DFT results

Task: estimate the r²SCAN on HSE06 geometries result for N on O's site next to N on O's site in hexagonal La2O3 (P-3m1) (charge -1, spin 1/2, on the O site with 6 La at a mean 2.73 Å and the O site with 4 La at a mean 2.39 Å, about Cs symmetry, nucleus: La with 6 O at 2.37 to 2.76 Å and 1 N at 2.75 Å, 2.75 Å from the atom with the most spin) (remark: this charge is never the stable one; the isotropic part lacks core polarization).
Answer: isotropic hyperfine constant a_iso of ¹³⁹La -21.1 MHz and anisotropic ¹³⁹La hyperfine coupling constant b (A∥ = a + 2b) -2.18 MHz